First-principles data

Task: estimate the r2SCAN+rVV10 with HSE06 band edges result for Fm-3m SrO(100) on I-42m Zr3GeO8(001).
Answer: valence band discontinuity ΔEv (positive if higher in SrO) 1.17 eV and conduction band discontinuity ΔEc (positive if higher in SrO) 0.233 eV

Q: What does r2SCAN+rVV10 with HSE06 band edges give for NaF(100) [Fm-3m] grown on RbYS2(11-20) [R-3m]?
A: The valence band discontinuity ΔEv (positive if higher in NaF) is -4.32 eV and the conduction band discontinuity ΔEc (positive if higher in NaF) is 1.30 eV.

Q: What does r2SCAN+rVV10 with HSE06 band edges give for GaN(0001)B [P6_3mc] grown on HfS2(0001) [P-3m1], lattice match 2?
A: The valence band discontinuity ΔEv (positive if higher in GaN) is 1.23 eV and the conduction band discontinuity ΔEc (positive if higher in GaN) is 2.59 eV.

Q: What does r2SCAN+rVV10 with HSE06 band edges give for CsF(110) [Fm-3m] grown on Zn2SnO4(010) [Imma] [spinel (110)], lattice match 2?
A: The valence band discontinuity ΔEv (positive if higher in CsF) is -2.05 eV and the conduction band discontinuity ΔEc (positive if higher in CsF) is 2.48 eV.

Q: What does r2SCAN+rVV10 with HSE06 band edges give for AlWO4(20-1) [C2/m] grown on AlInP2(100) [P-4m2] [zincblende (110)]?
A: The valence band discontinuity ΔEv (positive if higher in AlWO4) is -0.705 eV and the conduction band discontinuity ΔEc (positive if higher in AlWO4) is -0.562 eV.

Q: What does r2SCAN+rVV10 with HSE06 band edges give for AlF3(0001) [R-3c] grown on Al2O3(0001) [R-3c], lattice match 2?
A: The valence band discontinuity ΔEv (positive if higher in AlF3) is -4.72 eV and the conduction band discontinuity ΔEc (positive if higher in AlF3) is -2.17 eV.

Task: estimate the r2SCAN+rVV10 with HSE06 band edges result for NaBr(100) [Fm-3m] grown on Ba3MgNb2O9(01-11) [P-3m1].
Answer: valence band discontinuity ΔEv (positive if higher in NaBr) 1.10 eV and conduction band discontinuity ΔEc (positive if higher in NaBr) 2.18 eV

Task: estimate the r2SCAN+rVV10 with HSE06 band edges result for SrS(100) [Fm-3m] grown on AlSb(110) [F-43m].
Answer: valence band discontinuity ΔEv (positive if higher in SrS) -1.80 eV and conduction band discontinuity ΔEc (positive if higher in SrS) 0.0614 eV

Q: What does r2SCAN+rVV10 with HSE06 band edges give for BiOCl(001) [P4/nmm] grown on GaP(110) [F-43m], lattice match 2?
A: The valence band discontinuity ΔEv (positive if higher in BiOCl) is -2.59 eV and the conduction band discontinuity ΔEc (positive if higher in BiOCl) is -1.44 eV.

Q: What does r2SCAN+rVV10 with HSE06 band edges give for Li2O(111) [Fm-3m] grown on WS2(0001) [P6_3/mmc]?
A: The valence band discontinuity ΔEv (positive if higher in Li2O) is 0.159 eV and the conduction band discontinuity ΔEc (positive if higher in Li2O) is 5.32 eV.

Q: What does r2SCAN+rVV10 with HSE06 band edges give for KF(100) [Fm-3m] grown on K2PaF7(11-1) [C2/c]?
A: The valence band discontinuity ΔEv (positive if higher in KF) is 0.838 eV and the conduction band discontinuity ΔEc (positive if higher in KF) is 3.32 eV.

Q: What does r2SCAN+rVV10 with HSE06 band edges give for Fm-3m NaCl(100) on Fm-3m ZrO2(110)?
A: The valence band discontinuity ΔEv (positive if higher in NaCl) is -0.705 eV and the conduction band discontinuity ΔEc (positive if higher in NaCl) is 0.986 eV.

Q: What does r2SCAN+rVV10 with HSE06 band edges give for LaScO3(111) [Pnma] grown on SnSe(100) [Pnma]?
A: The valence band discontinuity ΔEv (positive if higher in LaScO3) is -2.71 eV and the conduction band discontinuity ΔEc (positive if higher in LaScO3) is 2.15 eV.

Task: estimate the r2SCAN+rVV10 with HSE06 band edges result for GaN(11-20) [P6_3mc] grown on Mg2Si(111) [Fm-3m].
Answer: valence band discontinuity ΔEv (positive if higher in GaN) -1.90 eV and conduction band discontinuity ΔEc (positive if higher in GaN) 0.763 eV

Q: What does r2SCAN+rVV10 with HSE06 band edges give for Ga2O3(0001) [R-3c] grown on WS2(0001) [P6_3/mmc]?
A: The valence band discontinuity ΔEv (positive if higher in Ga2O3) is -1.49 eV and the conduction band discontinuity ΔEc (positive if higher in Ga2O3) is 1.64 eV.

Q: What does r2SCAN+rVV10 with HSE06 band edges give for BN(0001) [P6_3/mmc] grown on Bi2Te2Se(0001) [R-3m]?
A: The valence band discontinuity ΔEv (positive if higher in BN) is -1.38 eV and the conduction band discontinuity ΔEc (positive if higher in BN) is 3.84 eV.

Task: estimate the r2SCAN+rVV10 with HSE06 band edges result for CaSO4(010) [Cmcm] grown on InI(010) [Cmcm].
Answer: valence band discontinuity ΔEv (positive if higher in CaSO4) -3.99 eV and conduction band discontinuity ΔEc (positive if higher in CaSO4) 2.81 eV

Task: estimate the r2SCAN+rVV10 with HSE06 band edges result for NaH(100) [Fm-3m] grown on CaO(100) [Fm-3m], lattice match 2.
Answer: valence band discontinuity ΔEv (positive if higher in NaH) 0.455 eV and conduction band discontinuity ΔEc (positive if higher in NaH) 0.0386 eV

Q: What does r2SCAN+rVV10 with HSE06 band edges give for MoO3(100) [Pnma] grown on GaN(11-20) [P6_3mc]?
A: The valence band discontinuity ΔEv (positive if higher in MoO3) is -1.85 eV and the conduction band discontinuity ΔEc (positive if higher in MoO3) is -1.84 eV.

Task: estimate the r2SCAN+rVV10 with HSE06 band edges result for Fm-3m PbF2(110) on Fm-3m SnF3(110), fit 2.
Answer: valence band discontinuity ΔEv (positive if higher in PbF2) -0.745 eV and conduction band discontinuity ΔEc (positive if higher in PbF2) 0.712 eV

Q: What does r2SCAN+rVV10 with HSE06 band edges give for LaN(100) [Fm-3m] grown on SiC2N4(110) [Pn-3m]?
A: The valence band discontinuity ΔEv (positive if higher in LaN) is 1.55 eV and the conduction band discontinuity ΔEc (positive if higher in LaN) is -3.37 eV.

Q: What does r2SCAN+rVV10 with HSE06 band edges give for LiCl(100) [Fm-3m] grown on Sr3SiO5(100) [P4/ncc]?
A: The valence band discontinuity ΔEv (positive if higher in LiCl) is -2.14 eV and the conduction band discontinuity ΔEc (positive if higher in LiCl) is 0.145 eV.

Task: estimate the r2SCAN+rVV10 with HSE06 band edges result for LaOF(100) [P4/nmm] grown on ZrO2(110) [Fm-3m].
Answer: valence band discontinuity ΔEv (positive if higher in LaOF) -0.588 eV and conduction band discontinuity ΔEc (positive if higher in LaOF) 0.811 eV

Q: What does r2SCAN+rVV10 with HSE06 band edges give for P4/nmm BaHfN2(001) on I4/mmm Ba2SnO4(001)?
A: The valence band discontinuity ΔEv (positive if higher in BaHfN2) is 2.25 eV and the conduction band discontinuity ΔEc (positive if higher in BaHfN2) is -0.0278 eV.